First-principles data

When Sn-119 Moessbauer spectrometry of BaPt2Sn2 (space group No. 12) is calculated with r2SCAN, the Sn Mössbauer isomer shift with respect to CaSnO3 or SnO2 is 1.89 mm/s, the Sn Mössbauer ΔE_Q is -1.13 mm/s, the EFG V_zz (Sn) is 13.7 ×10²¹ V/m² and the EFG asymmetry parameter η at the Sn site is 0.11. When the 119Sn Mössbauer spectrum of Lu5Sn3 (space group P63/mcm) is calculated with r2SCAN, the Sn Mössbauer isomer shift with respect to CaSnO3 or SnO2 is 1.75 mm/s, the Sn Mössbauer ΔE_Q is -0.87 mm/s, the EFG V_zz (Sn) is 10.5 ×10²¹ V/m² and the EFG asymmetry parameter η at the Sn site is 0.02. We ran r2SCAN on the 119Sn Mössbauer spectrum of Ag3Sn (space group Pmm2) and found that its Sn Mössbauer isomer shift with respect to CaSnO3 or SnO2 is 2.27 mm/s, its Sn Mössbauer ΔE_Q is 0.56 mm/s, its EFG V_zz (Sn) is 5.85 ×10²¹ V/m² and its EFG asymmetry parameter η at the Sn site is 0.99. When Sn-119 Moessbauer spectrometry of GaRh4Sc2Sn (space group No. 166) is calculated with r2SCAN, the Sn Mössbauer isomer shift with respect to CaSnO3 or SnO2 is 1.34 mm/s, the Sn Mössbauer ΔE_Q is -0.10 mm/s, the EFG V_zz (Sn) is 1.18 ×10²¹ V/m² and the EFG asymmetry parameter η at the Sn site is 0.00. When Sn-119 Moessbauer spectrometry of CaPd4Sn2Sr (space group No. 187) is calculated with r2SCAN, the Sn Mössbauer isomer shift with respect to CaSnO3 or SnO2 is 1.67 mm/s, the Sn Mössbauer ΔE_Q is -1.59 mm/s, the EFG V_zz (Sn) is 19.2 ×10²¹ V/m² and the EFG asymmetry parameter η at the Sn site is 0.00. When Sn-119 Moessbauer spectrometry of MoSnTi (space group No. 139) is calculated with r2SCAN, the Sn Mössbauer isomer shift with respect to CaSnO3 or SnO2 is 1.90 mm/s, the Sn Mössbauer ΔE_Q is 0.19 mm/s, the EFG V_zz (Sn) is -2.26 ×10²¹ V/m² and the EFG asymmetry parameter η at the Sn site is 0.00. When Sn-119 Moessbauer spectrometry of Au2Mg5Sn2 (space group No. 64) is calculated with r2SCAN, the Sn Mössbauer isomer shift with respect to CaSnO3 or SnO2 is 2.43 mm/s, the Sn Mössbauer ΔE_Q is -0.80 mm/s, the EFG V_zz (Sn) is 8.65 ×10²¹ V/m² and the EFG asymmetry parameter η at the Sn site is 0.88. When the 119Sn Mössbauer spectrum of Fe2ScSnO6 (space group P1) is calculated with r2SCAN, the Sn Mössbauer isomer shift with respect to CaSnO3 or SnO2 is 0.21 mm/s, the Sn Mössbauer ΔE_Q is -0.30 mm/s, the EFG V_zz (Sn) is 3.56 ×10²¹ V/m² and the EFG asymmetry parameter η at the Sn site is 0.35. When Sn-119 Moessbauer spectrometry of CuNiPdSn (space group No. 216) is calculated with r2SCAN, the Sn Mössbauer isomer shift with respect to CaSnO3 or SnO2 is 1.34 mm/s and the Sn Mössbauer ΔE_Q is 0.00 mm/s. When Sn-119 Moessbauer spectrometry of wurtzite-stannite Ag2HgSe4Sn is calculated with r²SCAN+rVV10, the Sn Mössbauer isomer shift with respect to CaSnO3 or SnO2 is 1.69 mm/s, the Sn Mössbauer ΔE_Q is -0.17 mm/s, the EFG V_zz (Sn) is 1.86 ×10²¹ V/m² and the EFG asymmetry parameter η at the Sn site is 0.71. We ran r2SCAN on Sn-119 Moessbauer spectrometry of GaSn3Ti5 (space group No. 193) and found that its Sn Mössbauer isomer shift with respect to CaSnO3 or SnO2 is 1.69 mm/s. We ran r2SCAN on Sn-119 Moessbauer spectrometry of Pd2SnY (space group No. 194) and found that its Sn Mössbauer isomer shift with respect to CaSnO3 or SnO2 is 1.63 mm/s, its Sn Mössbauer ΔE_Q is -1.38 mm/s, its EFG V_zz (Sn) is 16.6 ×10²¹ V/m² and its EFG asymmetry parameter η at the Sn site is 0.00. When Sn-119 Moessbauer spectrometry of InN2SnZr4 (space group No. 187) is calculated with r2SCAN, the Sn Mössbauer isomer shift with respect to CaSnO3 or SnO2 is 2.01 mm/s, the Sn Mössbauer ΔE_Q is 2.31 mm/s, the EFG V_zz (Sn) is -27.8 ×10²¹ V/m² and the EFG asymmetry parameter η at the Sn site is 0.00. When Sn-119 Moessbauer spectrometry of In3Nb12Sn (space group No. 47) is calculated with r2SCAN, the Sn Mössbauer isomer shift with respect to CaSnO3 or SnO2 is 1.41 mm/s, the Sn Mössbauer ΔE_Q is -0.04 mm/s, the EFG V_zz (Sn) is 0.40 ×10²¹ V/m² and the EFG asymmetry parameter η at the Sn site is 0.95. When Sn-119 Moessbauer spectrometry of Mg2O7Sn2Sr (space group No. 139) is calculated with r2SCAN, the Sn Mössbauer isomer shift with respect to CaSnO3 or SnO2 is 0.00 mm/s, the Sn Mössbauer ΔE_Q is 0.32 mm/s, the EFG V_zz (Sn) is -3.86 ×10²¹ V/m² and the EFG asymmetry parameter η at the Sn site is 0.00. When Sn-119 Moessbauer spectrometry of MgSnZn (space group No. 186) is calculated with r2SCAN, the Sn Mössbauer isomer shift with respect to CaSnO3 or SnO2 is 1.85 mm/s, the Sn Mössbauer ΔE_Q is -0.35 mm/s, the EFG V_zz (Sn) is 4.20 ×10²¹ V/m² and the EFG asymmetry parameter η at the Sn site is 0.00.